We ran hybrid DFT (HSE06) on interstitial palladium (Pd_i) in 2H-WSe2 and found that its r_min(Pd–Se), charge state q = 0 is 2.33 Å.